{"compound": "MgCu2In2S5", "space_group": "Cm", "method": "CAM-B3LYP", "remark": "doubtful: it includes the strain energy of another functional's geometry", "energy relative to the Cm order [meV/atom]": 68.74}
{"compound": "ZnMn2SnO6", "space_group": "R3, no. 146", "system": "ferromagnetic (0001) planes stacked antiferromagnetically", "method": "r2SCAN", "largest spin moment on one atom [μB]": 4.186, "energy relative to the ferromagnetic start [meV per Mn atom]": 22.70}
{"compound": "Gd2B3C2", "space_group": "Cmmm, no. 65", "method": "PBEsol", "longest distance from C to its first shell of neighbours [Å]": 1.533}
{"compound": "Ga5InP4Sb2", "space_group": "Pmm2", "method": "PBEsol", "remark": "doubtful: the gap is so narrow that the bands may be inverted", "hole mass (harmonic mean over directions) [m_e]": 0.092}
{"compound": "SnGeO4", "space_group": "Cmmm, no. 65", "system": "biaxial ε∥ = -2.4%, (100) plane", "method": "GW (G0W0@HSE06)", "calculated smallest direct gap [eV]": 4.287}
{"compound": "B2 CoGa", "system": "+3.6% axial strain in the [001] direction", "method": "HISS", "calculated band gap [eV]": 0.0}
{"compound": "La2STeH2", "space_group": "P-3m1, no. 164", "method": "PBEsol", "volume [Å³ per atom]": 20}
{"compound": "ScRuCuSn", "space_group": "F-43m, no. 216", "method": "HSE06", "density of states within about 0.2 eV of the Fermi level [states/eV per atom]": 0.516, "mean Fermi velocity [10⁵ m/s]": 5.821}
{"compound": "Cr2B", "space_group": "Fddd, no. 70", "system": "+4.5% axial strain in the [100] direction", "method": "PBEsol", "energy relative to the unstrained cell [meV/atom]": 27.14, "uniaxial stress, positive in tension [GPa]": 20.65}
{"compound": "TlSe-type InGaSe2", "space_group": "I4/mcm", "system": "at 1 GPa", "method": "HISS+SOC", "volume [Å³ per atom]": 25}
{"compound": "YInSe3", "space_group": "R3m, no. 160", "method": "rev-vdW-DF2", "lowest optical phonon at the zone centre (negative if imaginary) [cm⁻¹]": 28.16}
{"compound": "Y3Tl", "space_group": "Pm-3m, no. 221", "system": "biaxial ε∥ = -1.5%, (111) plane", "method": "TPSS", "calculated band gap [eV]": 0.0}
{"compound": "CeMn3B2", "space_group": "P6/mmm, no. 191", "method": "PET-OMat-S (machine-learned potential)", "lowest optical phonon at the zone centre (negative if imaginary) [cm⁻¹]": 121.0}
{"compound": "Al4BAs5", "space_group": "I-4m2, no. 119", "method": "HSE06", "density [g/cm³]": 3.921, "mean distance to the nearest neighbour [Å]": 2.367, "lattice constant a [Å]": 3.860, "lattice constant c [Å]": 28.04, "mean distance from the As site to its 4 nearest neighbours [Å]": 2.389}
{"compound": "Ni3AuC", "space_group": "Pm-3m, no. 221", "method": "SOGGA", "net moment [μB per atom]": 0.1}
{"compound": "Hf3TiFe8", "space_group": "R3m, no. 160", "system": "biaxially strained by +1.5% in the (10-10) plane, cell otherwise fixed", "method": "PBEsol", "remark": "doubtful", "net moment [μB per atom]": 1.0}